Computed values

When SrV3O9 (C2221) is calculated with r²SCAN, the elastic tensor component C44 is 5.7 GPa, the elastic tensor component C55 is 11.8 GPa and the elastic tensor component C66 is 4.8 GPa. When triclinic U2I6Br (P1, no. 1) is calculated with r2SCAN+U shifted to the HSE06 gap, the n(0) is 2.23, the ε_inf is 4.95, the index of refraction at 589 nm is 2.02, the birefringence in the long-wavelength limit is 0.707, the Δn at 589 nm is 0.091 and the photon energy hν at the 1 per micron onset of direct absorption is 0.74 eV. We ran r2SCAN+rVV10 on tetragonal BaCu2Bi2 (P4/nmm, no. 129) and found that its 6p-projected electron count per Bi site in the occupied bands is 4.1 and its occupied Bi 6p band center relative to the Fermi level is -2.78 eV. When Y3Sc (P63/mmc) is calculated with r²SCAN, the resistivity–mean free path product along the worst axis is 32.6 ×10⁻¹⁶ Ω m² and the current spin polarization is 1 %. We ran r²SCAN on orthorhombic IrAgZn6 (Pmm2, no. 25) and found that its 400–700 nm absorption cross section per volume of a sphere in water in the small-particle limit is 17 μm²/μm³ and its 700–1350 nm absorption cross section per volume of a sphere in water in the small-particle limit is 4.1 μm²/μm³. We ran HSE on Rb2Mn3Se4 (Ibam) and found that its theoretical VBM–CBM gap is 3.28 eV. We ran r²SCAN on orthorhombic Pb2MgTeO8 (Cmmm, no. 65) and found that its electron effective mass m* is 0.20 m₀. When YPt7Ge2 (I4/mmm) is calculated with r²SCAN, the 4d-projected electron count per Y site in the occupied bands is 2.2, the occupied Y 4d band center relative to the Fermi level is -3.40 eV, the 5d-projected electron count per Pt site in the occupied bands is 9.0, the occupied Pt 5d band center relative to the Fermi level is -3.37 eV, the 4s-projected electron count per Ge site in the occupied bands is 1.4 and the occupied Ge 4s band center relative to the Fermi level is -10.13 eV.